| Compound | Symmetry | Case | Functional | Remark | Result |
|---|---|---|---|---|---|
| Ag1 Fe1 O4 | I-4, no. 82 | (100) plane strained biaxially by +1.6% | MACE-MPA-0 (machine-learned potential) | - | energy relative to the unstrained cell 1.748 meV/atom; mean in-plane stress, positive in tension 1.052 GPa |
| hexagonal GeSb4Te7 | P-3m1, no. 164 | [0001]–[1-100] shear strain: +4.5% | r²SCAN+rVV10 | - | energy relative to the unstrained cell 5.281 meV/atom; shear stress 1.215 GPa |
| Ir1 Nb1 | P4/mmm, no. 123 | under uniaxial strain of -2% in the [001] direction | DFT-LDA | doubtful | energy relative to the unstrained cell 6.602 meV/atom |
| thoreaulite (Ta2SnO6) | - | under uniaxial strain of +2% in the [010] direction | r²SCAN+D3(BJ)-ATM | - | energy relative to the unstrained cell 2.520 meV/atom; uniaxial stress, positive in tension 3.192 GPa |
| Cl2 Cs1 Hg1 N1 O3 | P63/mmc, no. 194 | (10-10) plane strained biaxially by -0.5% | MACE-MPA-0 (machine-learned potential) | - | energy relative to the unstrained cell -3.966 meV/atom; mean in-plane stress, positive in tension -0.182 GPa |
| Fe3Pt12Al | P4/mmm | +1.5% biaxial strain in the (001) plane | HSE06 hybrid DFT | doubtful | energy relative to the unstrained cell 6.008 meV/atom; mean in-plane stress, positive in tension 4.280 GPa |
| Co4 Fe3 Pd1 | Pm, no. 6 | (001) plane strained biaxially by -1.5% | PET-OMat-S (machine-learned potential) | - | energy relative to the unstrained cell 1.933 meV/atom; mean in-plane stress, positive in tension -1.712 GPa |
| Y2Si2O7 | P21/m | +2.25% shear strain between [001] and [010] | r2SCAN meta-GGA | - | energy relative to the unstrained cell 1.677 meV/atom; shear stress 1.860 GPa |
| Be1 Hg4 Se5 | I-4, no. 82 | (100) biaxial strain, ε∥ = +1.6%, ε⊥ = 0 | r2SCAN meta-GGA | - | energy relative to the unstrained cell 4.786 meV/atom; mean in-plane stress, positive in tension 1.778 GPa |
| SrPb5Te6 | C2/m | -3% biaxial strain in the (001) plane | DFT (PBEsol) | - | energy relative to the unstrained cell 10.96 meV/atom; mean in-plane stress, positive in tension -1.739 GPa |
| post-perovskite MgGeO3 | Cmcm | -0.5% biaxial strain in the (001) plane | rigid-ion Morse (force field) | - | energy relative to the unstrained cell 0.593 meV/atom; mean in-plane stress, positive in tension -2.072 GPa |
| CsRbK2Sr4Bi4 | I4mm | +1.6% biaxial strain in the (001) plane | PET-OMAD-S+D3(BJ) (machine-learned potential) | - | energy relative to the unstrained cell 1.437 meV/atom; mean in-plane stress, positive in tension 0.323 GPa |
| Ba1 Ge4 O9 | P321, no. 150 | (11-20) plane strained biaxially by +1.6% | DFT (PBEsol) | - | energy relative to the unstrained cell 3.342 meV/atom; mean in-plane stress, positive in tension 2.521 GPa |
| Sr2ScTaO6 | P4/mmm | +1.5% uniaxial strain along [001] | DFT (PBEsol) | - | energy relative to the unstrained cell 2.306 meV/atom; uniaxial stress, positive in tension 3.965 GPa |
| CoSn4 | P4/nbm | -0.5% biaxial strain in the (001) plane | r2SCAN meta-GGA | - | energy relative to the unstrained cell 0.676 meV/atom; mean in-plane stress, positive in tension -0.964 GPa |
| Ga1 Ni1 Ta1 | Cmcm, no. 63 | (010) plane strained biaxially by -1% | MACE-MPA-0 (machine-learned potential) | - | energy relative to the unstrained cell 1.554 meV/atom; mean in-plane stress, positive in tension -1.753 GPa |